DFT results

copper(II) molybdate (Cmcm, no. 63) by PBEsol => Debye temperature (elastic) 366.8 K
AlPSiS (P3m1, no. 156), sheet, N = 2 layers by rVV10 (remark: doubtful: two programs disagree under rVV10) => conduction-band effective mass 0.77 m_0